formula, space group, theory, formation energy [eV atom⁻¹]
Ca2OS, R-3m, LAK, -2.72
Sr2SbI, "R-3m, rhombohedral", r²SCAN, -1.64
TaVFe4Ga2, I4/mmm, PBEsol, -0.28
MgZnLa4N4, "Cmmm, orthorhombic", PET-OMAD-S (machine-learned potential), -0.98